DFT results

PrNiGa [No. 62]
functional: r2SCAN
imaginary part of the interband dielectric function at 0.5 eV: 63
imaginary part of the interband dielectric function at 0.75 eV: 38
imaginary part of the interband dielectric function at 1 eV: 32
imaginary part of the interband dielectric function at 1.25 eV: 22
imaginary part of the interband dielectric function at 1.5 eV: 21
imaginary part of the interband dielectric function at 2 eV: 21

ScRu2RhC [P4/mmm]
functional: r2SCAN
CIELAB lightness L*: 77
CIE 1976 a* coordinate: -2
colour coordinate b*: -1
CIELAB chroma C*: 2